Computed values

## c-indium sesquioxide, H in an interstitial position adjacent to a C substitutional on O (H_i–C_O), total spin moment of 0 μB in the +3 charge state and 1 μB in the +2 charge state, with a metastable structure in the +3 charge state
DD-r2SCAN results
remark: it has rearranged away from the named sites; one charge is never the lowest (negative U); the host also self-traps holes; such barriers missed their lab check, and real ones can be far lower
classical activation energy for hole capture at charge +2, from the CC diagram: 0.06 eV
Marcus barrier for hole capture in charge state +2: 0.03 eV

## wurtzite ZnO in P63mc, Sb on Zn's site, net spin 0 μB at charge +3 and 1 μB at charge +2, in a metastable form at charge +2
HSE06 results
remark: one charge is never the lowest (negative U); such barriers missed their lab check, and real ones can be far lower
classical activation energy for hole capture at charge +2, from the CC diagram: 0.13 eV

## monoclinic zirconium oxide in #14, Au substitutional on Zr (Au_Zr), total spin moment of 1 μB in the -2 charge state and 0 μB in the -3 charge state, with a metastable structure in the -3 charge state
r2SCAN results
remark: such barriers missed their lab check, and real ones can be far lower
classical activation energy for electron capture at charge -2, from the CC diagram: 0.00 eV
electron capture barrier from Marcus theory (initial charge state -2): 0.00 eV

## beta-trisilicon tetranitride, H in an interstitial position adjacent to a Ti substitutional on Si (H_i–Ti_Si), total spin moment of 1 μB in the 0 charge state and 0 μB in the -1 charge state, with a metastable structure in the 0 charge state
HSE06 results
remark: a lower electronic state was found; one vibration describes it poorly; from an extrapolated curve; such barriers missed their lab check, and real ones can be far lower
classical activation energy for hole capture at charge -1, from the CC diagram: 0.03 eV

## monoclinic hafnium dioxide in #14, O vacancy adjacent to a Ti substitutional on Hf (V_O–Ti_Hf), 3-fold Hf-coordinated O site, mean distance 2.08 Å, total magnetic moment 0 μB for q = +2 and 1 μB for q = +1
HSE06 results
remark: the host also self-traps holes; such barriers missed their lab check, and real ones can be far lower
classical activation energy for hole capture at charge +1, from the CC diagram: 1.09 eV
Marcus barrier for hole capture in charge state +1: 1.01 eV

## monoclinic gallia, O vacancy adjacent to a Zr substitutional on Ga (V_O–Zr_Ga), occupying the Ga(6 O, mean 2.00 Å) and O(4 Ga, mean 2.01 Å) sites, net magnetization 1 μB in charge state +2 and 0 μB in charge state +1, metastable configuration in charge states +2 and +1
HISS results
remark: one charge is never the lowest (negative U); the pair isn't bound at some charges; from an extrapolated curve; such barriers missed their lab check, and real ones can be far lower
classical activation energy for electron capture at charge +2, from the CC diagram: 0.24 eV

## α-aluminium oxide in #167, Ta in an interstitial position (Ta_i), spin-polarized, total moment 1 μB at charge state +4 and 0 μB at charge state +3
HSE06 results
remark: the same atoms are lower as another defect; an unsure charge correction; one vibration describes it poorly; such barriers missed their lab check, and real ones can be far lower
classical activation energy for electron capture at charge +4, from the CC diagram: 1.55 eV
electron capture barrier from Marcus theory (initial charge state +4): 0.81 eV
classical activation energy for hole capture at charge +3, from the CC diagram: 1.80 eV
Marcus barrier for hole capture in charge state +3: 0.37 eV

## A-lanthanum(III) oxide, Sb substitutional on La (Sb_La), spin-polarized, total moment 0 μB at charge state 0 and 1 μB at charge state -1
r2SCAN results
remark: one charge is never the lowest (negative U); from an extrapolated curve; such barriers missed their lab check, and real ones can be far lower
classical activation energy for electron capture at charge 0, from the CC diagram: 0.33 eV
electron capture barrier from Marcus theory (initial charge state 0): 0.28 eV

## wurtzite AlN in P63mc, Zn on Al's site next to a vacancy of Al, net spin 3 μB at charge +1 and 2 μB at charge 0
HSE06 results
remark: the same atoms are lower as another defect; the spin is unsure; may be a broken-symmetry spin state; such barriers missed their lab check, and real ones can be far lower
classical activation energy for hole capture at charge 0, from the CC diagram: 0.00 eV
Marcus barrier for hole capture in charge state 0: 0.01 eV

## 4H-carborundum, Mg substitutional on Si adjacent to a B substitutional on C (Mg_Si–B_C), on the hexagonal site of Si and the quasi-cubic site of C, magnetic moment 2 μB at charge +1 and 1 μB at charge 0, metastable configuration at charge +1
DD-r2SCAN results
remark: one charge is never the lowest (negative U); from an extrapolated curve; such barriers missed their lab check, and real ones can be far lower
classical activation energy for hole capture at charge 0, from the CC diagram: 0.01 eV

## diamond cubic Si in Fd-3m, S on Si's site next to Sb on Si's site, net spin 0 μB at charge +1 and 1 μB at charge 0
DD-r2SCAN results
remark: it has rearranged away from the named sites; from an extrapolated curve; such barriers missed their lab check, and real ones can be far lower
classical activation energy for electron capture at charge +1, from the CC diagram: 0.11 eV

## wurtzite gallium(III) nitride in #186, Zn substitutional on Ga adjacent to a Be substitutional on Ga (Zn_Ga–Be_Ga), spin-polarized, total moment 1 μB at charge state +1 and 0 μB at charge state 0
DD-r2SCAN results
remark: one charge is never the lowest (negative U); such barriers missed their lab check, and real ones can be far lower
classical activation energy for electron capture at charge +1, from the CC diagram: 0.85 eV

## low quartz (silicon dioxide), Ge substitutional on Si adjacent to a B substitutional on Si (Ge_Si–B_Si), total spin moment of 1 μB in the -2 charge state and 0 μB in the -3 charge state, with a metastable structure in the -2 charge state
DD-r2SCAN results
remark: it has rearranged away from the named sites; one charge is never the lowest (negative U); the pair isn't bound at some charges; an unsure charge correction; such barriers missed their lab check, and real ones can be far lower
classical activation energy for electron capture at charge -2, from the CC diagram: 0.49 eV
electron capture barrier from Marcus theory (initial charge state -2): 0.59 eV

## ordered Hf0.5Zr0.5O2 in #7, S substitutional on O (S_O), on the O sublattice with 2 Hf and 1 Zr neighbours, average bond length 2.11 Å, total magnetization 1 μB for q = +3 and 0 μB for q = +2, in a metastable structure at q = +2
HSE06 results
remark: one charge is never the lowest (negative U); the carrier changes its orbital on the way; from an extrapolated curve; such barriers missed their lab check, and real ones can be far lower
classical activation energy for electron capture at charge +3, from the CC diagram: 1.29 eV

## magnesia in #225, Re substitutional on Mg (Re_Mg), spin-polarized, total moment 2 μB at charge state +3 and 3 μB at charge state +2
HSE06 results
remark: the carrier changes its orbital on the way; from an extrapolated curve; such barriers missed their lab check, and real ones can be far lower
classical activation energy for hole capture at charge +2, from the CC diagram: 0.00 eV

## InGaZnO4 in P2/m, Zn on Ga's site next to a vacancy of Ga, with its cations ordered, net spin 0 μB at charge -2 and 1 μB at charge -3, in a metastable form at charge -2
DD-r2SCAN results
remark: one charge is never the lowest (negative U); may be a broken-symmetry spin state; the pair isn't bound at some charges; the carrier's state changes on the way, so the curve is extrapolated; the carrier changes its orbital on the way; from an extrapolated curve; such barriers missed their lab check, and real ones can be far lower
classical activation energy for electron capture at charge -2, from the CC diagram: 0.06 eV